Q: What does DFT-r2SCAN give for a neutral missing N atom (v(N)) in Hf4CoN2 in Cmcm (N-rich)?
A: The E_form is 4.29 eV.